First-principles data

| Formula | Space group | Functional | Result |
|---|---|---|---|
| Sc4MgRh2Zn | R-3m, #166 | r2SCAN | mean Bader basin volume (Sc) 11.7 Å³; mean Bader basin volume (Mg) 7.5 Å³; mean Bader basin volume (Rh) 34.7 Å³; mean Bader basin volume (Zn) 21.4 Å³ |
| AlTa4Se8 | F-43m | r2SCAN | permittivity at 633 nm (ε1) 11; permittivity at 633 nm (ε2) 7.6 |
| Fr2As2P | Fmmm, #69 | r²SCAN+rVV10 | volume 39.5 Å³ per atom |
| Pt12Si5 | I4/m | r2SCAN | plasma frequency 3.24 eV; rms Fermi velocity 4.00 ×10⁵ m/s; resistivity times mean free path 20.1 ×10⁻¹⁶ Ω m²; lowest plasma frequency 2.96 eV; highest plasma frequency 3.38 eV; resistivity times mean free path along best axis 18.6 ×10⁻¹⁶ Ω m² |
| VPt5Ge | P4/mmm | r2SCAN | unscreened plasma energy of free electrons 3.79 eV; least unscreened plasma energy over polarisations 2.78 eV; lowest plasmon 22.97 eV; sunlight absorbed by an opaque piece 40 %; daylight through a 10 nm film 10 %; width of hyperbolic range 0.00 eV |
| C22H12S2 | P1 | r²SCAN+rVV10 shifted to the HSE06 gap | refractive index at 589 nm (along b) 1.92; refractive index at 589 nm (at 15° from a) 2.14; refractive index at 589 nm (at 18° from c) 3.05 |
| Hg2TeSe | I-42d | r²SCAN+rVV10 | states at the Fermi level per eV per atom of its element (Hg 5d) 0.001; states at the Fermi level per eV per atom of its element (Te 5s) 0.00; states at the Fermi level per eV per atom of its element (Te 5p) 0.011; states at the Fermi level per eV per atom of its element (Se 4p) 0.009 |
| C22H10F6 | P21/c | r²SCAN+rVV10 | electron mass (at 2° from the normal to the ab plane) 8.4 m_e; electron mass (at 2° from a) 24 m_e; electron mass (along b) 43 m_e |
| Ca3Ac2PuN6 | C2/m, #12 | r2SCAN | formation energy -1.20 eV per atom |
| Ag6OF4 | Cc, #9 | r2SCAN | electron mass (at 9° from the normal to the ab plane) 0.58 m_e; electron mass (along b) 0.63 m_e; electron mass (at 9° from a) 1.2 m_e |
| Zr2CoP2 | P63/mmc | r2SCAN | mean Bader charge (Zr) 1.70 e; mean Bader charge (Co) -0.38 e; mean Bader charge (P) -1.51 e |
| Cs4GeS4 | P4_2/nmc, #137 | HSE06 | calculated band gap 3.65 eV |